First-principles data

r2SCAN run on La₂O₆PtZn (space group P2₁/c) (remark: without LO-TO splitting) finished: highest optical phonon frequency at Γ = 638 cm-1
r2SCAN run on Ca₂CoCuN₂ (space group Pmmm), at 600 K finished: median speed of heat-carrying phonons along the lowest-κ direction = 1.9 km/s, median τ of heat-carrying phonons along the direction of lowest κ = 7.1 ps